Compound, Symmetry, Theory, Modulus of rigidity [GPa], Young's modulus E [GPa]
YCuSi, P63/mmc, r2SCAN, 61, 151
Ca-Y compound Ca8Y, I4/mmm, r2SCAN, 9, 23